## manganese adatom on iridium (110)
r2SCAN+rVV10 results
remark: this method missed its lab check on barriers; the slab's magnetism may be an artefact
hopping diffusion barrier in the second easiest direction: 1.247 eV
barrier for exchange with a surface atom: 1.106 eV